Calculated properties

Task: estimate the r²SCAN result for monoclinic Ge2 Pt1 Sc2 (C2/m).
Answer: d$_{NN}$(Pt–Ge) 2.47 Å and d$_{NN}$(Sc–Ge) 2.82 Å

Q: What does r2SCAN+U give for Zn2FeV3O11 (P-1)?
A: The m$_{h}$* at 7° from [01$\bar{1}$] is 5.5 m₀ and the m$_{h}$* at 30° from [1$\bar{1}$$\bar{1}$] is 27 m₀.